Computed values

Within DFT-PBE, a neutral Nb vacancy (next to 3 C and 1 N) in Nb2CN [P3m1] (36-atom cell, from the pure elements) (remark: doubtful: it includes the strain energy of another functional's geometry) is found to have a formation energy of 3.19 eV. Within DFT-PBEsol, a neutral missing C atom (VC) (next to 1 Hf and 3 Si) in HfSiC2 [P3m1] (relative to the pure elements, supercell of 32 atoms) (remark: doubtful: it includes the strain energy of another functional's geometry) is found to have a formation energy of 1.68 eV. A neutral Mo-on-S antisite (MoS) in ordered MoS0.5SeTe0.5 [P3m1] (relative to the pure elements, supercell of 24 atoms) was studied in DFT-r2SCAN (remark: doubtful: it includes the strain energy of another functional's geometry), where its formation energy equals 4.96 eV. A neutral Ge self-interstitial (Ge_{i}) in ordered Ge0.75Si0.25 [R3m] (28-atom host supercell, Ge-rich regime) was studied in DFT (LDA) (remark: doubtful: it includes the strain energy of another functional's geometry), where its formation energy equals 3.25 eV. A neutral missing La atom (VLa) in BaMg4La [F-43m] (relative to the pure elements, supercell of 24 atoms) was studied in DFT-PBEsol, where its formation energy equals 1.34 eV. Within DFT-r2SCAN, a neutral missing Ta atom (VTa) (site 3 of 4) in Ta5NbN6 [Cm] (relative to the pure elements, supercell of 24 atoms) is found to have a formation energy of 4.45 eV. A neutral C-on-N antisite (CN) in Ti3CN2 [P-3m1] (relative to the pure elements, supercell of 24 atoms) was studied in MACE-MPA-0 (machine-learned potential), where its formation energy equals 1.70 eV. A neutral P-on-B antisite (PB) (site 2 of 2) in B3AlP4 [P-4m2] (relative to the pure elements, supercell of 32 atoms) was studied in DFT-PBEsol (remark: doubtful), where its formation energy equals 2.30 eV. A neutral O interstitial in WC-type NbN [P-6m2] (36-atom cell, Nb-rich) was studied in DFT-PBE, where its formation energy equals 0.51 eV. A neutral Br-on-Cl antisite (BrCl) in Sr2H2ClBr [P4mm] (relative to the pure elements, supercell of 24 atoms) was studied in DFT-PBE (remark: doubtful: it includes the strain energy of another functional's geometry), where its formation energy equals 0.53 eV. A neutral Cu-on-S antisite (CuS) (next to 1 Al and 3 Cr) in CuAlCr4S8 [I-4m2] (relative to the pure elements, supercell of 28 atoms) was studied in DFT-PBEsol (remark: doubtful: it includes the strain energy of another functional's geometry), where its formation energy equals 3.86 eV. Within PET-OMat-S (machine-learned potential), a neutral Sb-on-Ru antisite (SbRu) in half-Heusler TaRuSb (relative to the pure elements, supercell of 24 atoms) is found to have a formation energy of 6.08 eV.